DFT results

An O atom (bonded to 2 Ga and 1 Zn; 2.52 Å from the defect) at interstitial H (charge -1; as H on metal; nearest metals Ga at 1.6 Å, Zn at 1.8 Å, Ga at 3.0 Å, Ga at 3.3 Å and Zn at 3.4 Å) in amorphous In-Ga-Zn oxide (In:Ga:Zn = 1:3:2) was studied in r2SCAN (remark: not checked against measurements; a learned potential made the glass; usually not the lowest form at this charge; without the cell's charged background, about 0.2 eV higher per unit of positive charge; with the core hole its sign may differ), where its initial-state O 1s binding-energy shift (relative to its element's mean in the defect-free film) equals -0.29 eV and its initial-state O 1s binding-energy shift (relative to the same atom without the defect) equals -0.14 eV.
the gas-phase reaction InBr3 + HF → InFBr2 + HBr was studied in r²SCAN-D4//ωB97M-V (remark: not checked against measurements; the saddle lies below the separated products; a lower saddle may have been missed; the barrier from the reactants' complex may be much higher), where its activation enthalpy at 298 K (one step, from separated reactants) equals 13.6 kJ/mol.
Within PBEsol (partly with r²SCAN force constants) + T-matrix and Boltzmann transport, Sc on Si's site in 4H-SiC in P63mc (4H polytype, quasi-cubic (k) Si site, charge -1, no free-carrier scattering, 1e20 defects/cm³, averaged over directions) (remark: the same calculation in r2SCAN missed its lab check on dopants that give free carriers; the defect's scattering is probably a little low; from a small supercell, whose images affect the defect strongly) is found to have a lattice thermal conductivity at 200 K of 344 W/(m K), a lattice thermal conductivity at 400 K of 145 W/(m K) and a lattice thermal conductivity at 600 K of 96.6 W/(m K).
The N interstitial in trigonal tellurium was studied in DD-RSH-CAM (remark: an unsure finite-size correction; a lower state may be missing; spin-orbit coupling matters here, and is left out; this method missed its lab check), where its transition level above valence band (0/-1) equals 0.18 eV and its transition level below conduction band (0/-1) equals 0.27 eV.
An O atom (bonded to 4 Zn; 3.08 Å from the defect) at interstitial H (charge -1; as H on metal; nearest metals Zn at 1.6 Å, Zn at 1.8 Å, Zn at 1.9 Å, Zn at 3.3 Å and Zn at 3.4 Å) in Ga-Zn-O in the amorphous phase (Ga:Zn at. ratio 1:5) was studied in r2SCAN (remark: such values missed their lab check; a learned potential made the glass; usually not the lowest form at this charge), where its quadrupole coupling C_Q of ¹⁷O equals 1.52 MHz and its field-gradient asymmetry η equals 0.50.
HfNi2Si2 in #139 (r2SCAN structure) was studied in HSE06 + Boltzmann transport with a constant relaxation time (remark: the same calculation in r2SCAN missed its lab check on Hall coefficients for a constant mean free path), where its ordinary weak-field Hall coefficient at 295 K (negative if electron-like) (field along a) equals 1.31 ×10⁻¹⁰ m³/C, its ordinary weak-field Hall coefficient at 295 K (negative if electron-like) (field along c) equals 0.326 ×10⁻¹⁰ m³/C and its ordinary weak-field Hall coefficient at 295 K (negative if electron-like) (averaged over directions) equals 0.980 ×10⁻¹⁰ m³/C.
Within HSE06-D3(BJ)//r²SCAN+rVV10, Mo(CO)6 adsorbed on a full inhibitor layer of benzotriazole (bound by benzotriazole + OH* → C6H4N3* + H2O; 2.1 per nm²) on amorphous SiO2 film surface with an areal OH density of 4.1/nm² (1.45 nm² cell) (remark: not checked against measurements; one patch of a glass that a learned potential made; the slab has a lower form) is found to have a molecular adsorption energy (negative if bound) of -0.78 eV.
Within r²SCAN+rVV10, the reaction Si2H6(g) → SiH3* + SiH3* (dissociative adsorption; SiH3 goes to the As atom and SiH3 to the Si atom) at the two atoms of one dimer (bare Si and bare As) on Si(001)-(2×1) with all other surface sites capped by H (2.36 nm² cell) is found to have a Si-As distance at the transition state (a bond that the reaction forms) of 3.60 Å, a Si-Si distance at the transition state (a bond that the reaction forms) of 2.38 Å, a Si-Si distance at the transition state (a bond that the reaction breaks) of 2.64 Å and a lower bound on the transition state's imaginary frequency of 68 cm-1.
Within LAK + Landauer transport, Ru-site Cu in the Σ5 (310)/[001] symmetric tilt GB of RuAl with the CsCl structure (3.55 solute atoms per nm²) (remark: the same calculation in r2SCAN missed its lab check on pure metals' clean boundaries; the solute hardly binds there; the solute's site lies off the boundary plane; may not be converged) is found to have a specific resistance added to the clean boundary's of -0.25 fΩ m², a specific resistance of 2.32 fΩ m², a mean electron reflection probability of 75.1 % and a Landauer conductance per area of 0.3239 ×10¹⁵ S/m².
Pca2₁ ZrO2 with 6.25% Sc on cation sites, compensated by vacancies on 1.56% of O sites ((111) film at -3% biaxial strain, one quasi-random Zr30Sc2O63 cell) was studied in r²SCAN+rVV10, where its effective coordination number of Sc equals 6.3, its mean bond length of Sc equals 2.117 Å, its effective coordination number of Zr equals 6.7, its mean bond length of Zr equals 2.121 Å, its effective coordination number of O equals 3.4 and its mean bond length of O equals 2.120 Å.
Within ωB97M-V//ωB97X-D3(BJ), the dissociation of Fe(CO)(NO)2⁺ into Fe(CO)(NO) and NO⁺ in the gas phase (remark: not checked against measurements; spin-contaminated) is found to have a dissociation energy at 0 K of 3.44 eV.
the reaction Me-amd* → CH3NC(CH3)NCH2* + H* on Ru(10-15) (Me-amd: N,N'-dimethylacetamidinate) was studied in rev-vdW-DF2 (remark: this method missed its lab check), where its activation barrier from the adsorbed reactant equals 0.67 eV.
Within r²SCAN on r²SCAN+rVV10 geometries, a surface O atom (bonded to Ga, and to Ti of the adsorbate; 0.5 Å below the adsorbate-free surface's top heavy atom) beside the adsorbed product of the step O-H* + TiCl4 → O-TiCl3* + HCl on am-InGaZnO4 with a surface OH concentration of 6.9 per nm² (coverage 0.86 per nm²) (remark: one small patch, and a learned potential made the glass; the surface is metastable, as it has a lower form; the product may have lower forms) is found to have a Bader charge of O (ground state) of -1.07 e and a Bader charge of O (with the core hole, counting its charge) of -0.68 e.
C incorporated on the S sublattice in ordered GeSe0.75S0.25 in #2 (an ordered alloy) was studied in r²SCAN+rVV10 with HSE06 band edges, where its transition level above valence band (0/-2) equals 0.26 eV and its transition level below conduction band (0/-2) equals 1.19 eV.
Within HSE06 on r²SCAN geometries, an O atom (bonded to 1 In and 2 Ga at 1.83 to 2.18 Å) in amorphous In-Ga oxide (In:Ga = 1:5) (defect-free, quenched sample 1) (remark: such values missed their lab check; a learned potential made the glass) is found to have a quadrupole coupling C_Q of ¹⁷O of 3.94 MHz.
Al adsorbed on free-standing single-layer InSe was studied in HSE06 (remark: depends on the cell's size; the same atoms are lower as another defect; not checked against measurements), where its binding energy of the free neutral atom to the sheet (positive if bound) equals 1.16 eV.
Within r²SCAN+rVV10, ZnO (wurtzite), Sr content 4.17% of cation sites (stress-free, one quasi-random Zn46Sr2O48 cell) (remark: not checked against measurements) is found to have a static permittivity perpendicular to c (at fixed strain) of 8.77 and a static permittivity along c (at fixed strain) of 9.65.
Within PBE0-D3(BJ)/SMD//B3LYP-D4, the aqueous-phase water attack that breaks the Si-O bond of the Si oxynitride model cluster Si(NH2)(OH)2-OSiH3 (3 further explicit waters, in pure water, associative path) (remark: this method missed its lab check; the change with temperature is unreliable; probably overstates the barrier, as another protonated group would leave first) is found to have a log10 of the Eyring rate per bond in s⁻¹ (80 °C, in pure water) of 3.1 and a log10 of the Eyring rate per bond in s⁻¹ (160 °C, in pure water) of 3.4.
Within CCSD(T)//ωB97X-D3(BJ), the vapor-phase elimination of atomic Br from SiHClBrI to give SiHClI (remark: not checked against measurements) is found to have a bond dissociation energy at 0 K of 3.83 eV.
Within ωB97X-D3(BJ), gaseous NHiPr (name: isopropylaminyl radical) is found to have a least positive Hirshfeld charge on one CH3 group of 0.02 e, a most positive Hirshfeld charge on one CH3 group of 0.03 e, a Hirshfeld charge on the CH group of 0.02 e, a Hirshfeld charge on the NH group of -0.06 e, a lowest Hirshfeld spin population on one CH3 group of 0.01 and a highest Hirshfeld spin population on one CH3 group of 0.05.
The reaction Hf* + F* + Sn(acac)2(g) → Hf(acac)* + SnF(acac)(g) at a top Hf atom (originally bonded to 6 F) on (100) surface of HfF4 (1.52 nm² cell) was studied in ωB97M-V//r²SCAN+rVV10 (remark: not checked against measurements), where its reaction energy of the ligand's uptake equals -1.50 eV.
The reaction [C5H4N]* + Ru(EtCp)2 → EtCp* + [C5H4N]Ru(EtCp)* (Ru(EtCp)2 = bis(ethylcyclopentadienyl)ruthenium) at a full inhibitor layer of pyridine (bound by pyridine → C5H4N* + ½ H2; 4.6 per nm²) on clean Mo(110) (1.54 nm² cell) was studied in optB88-vdW//r²SCAN+rVV10 (remark: not checked against measurements; from a constrained structure, not a true saddle), where its transition-state energy (relative to the separated reactants) equals 5.44 eV and its activation barrier (from the adsorbed state) equals 6.38 eV.
A Hf atom (bonded to 6 O at 2.06 to 2.33 Å and 1 N at 2.44 Å; 3.4 Å from the defect's centre; 3.4 Å into the amorphous HfO2 from the electrode's outer plane) at C on O's site (in the electrode's outer plane) in a stack of amorphous HfO2 between TiN(001) electrodes with 5.2 more O per nm² was studied in LAK ΔSCF on r²SCAN geometries (remark: atoms' shifts narrowly missed their lab check; one small model of the interface; the stack has a lower, rebuilt form; includes a wider rearrangement of the stack; atoms move off their sites; the oxide's binding energies are probably too high), where its difference of the Hf 4f binding energy from that of gaseous HfF4 (the solid's counted from the Fermi level, and the gas's from the vacuum level) equals -8.14 eV.
Within PBEsol on r²SCAN geometries, substitutional tin on an tantalum site in a-TaC (mean over sites) (remark: not checked against measurements; a learned potential made the glass; some hops don't start from their lowest state; sites were chosen for an easy hop of the host's atom) is found to have a binding energy to a neighbouring Ta vacancy (positive if they attract) of 0.90 eV.